- monoclinic Cd5Hg3Te8 in Pm, Pm order with 50% unlike pairs: vdW-DF-cx (remark: doubtful: it includes the strain energy of another functional's geometry) energy relative to the Pm order with 33% unlike pairs 0.483 meV/atom